{"compound": "ZrN", "space_group": "No. 225", "system": "V_Zr–F complex, F uptake from HF with H₂ evolution, at a site bordered by 3 Zr and 4 N, counting the cost of creating the vacancy by moving one Zr to its elemental phase", "method": "r²SCAN+rVV10 on rescaled r²SCAN geometries", "remark": "not checked against measurements", "dissolution energy neglecting zero-point vibrations [eV]": 3.81, "dissolution energy with r2SCAN zero-point correction [eV]": 3.77}
{"compound": "O⁻ production by DEA to gas-phase SiO(OH) with Si(OH) as the neutral fragment", "method": "PBE0-D3(BJ)//ωB97X-D3(BJ)", "remark": "not checked against measurements", "thermochemical threshold at 0 K [eV]": 4.22}